compound, functional, remark, 0 K thermochemical threshold energy [eV]
gas-phase dissociative electron attachment e⁻ + BMe(NMe2)2 → B(NMe2)2⁻ + CH3, PBE0-D3(BJ)//ωB97X-D3(BJ), not checked against measurements, 4.36
OsO⁺ formation from gas-phase OsOF (e⁻ + OsOF → OsO⁺ + F + 2e⁻), CCSD(T)//ωB97X-D3(BJ), not checked against measurements; some of this molecule's thresholds have a large triples correction; a ground state's spin is unsure, 14.23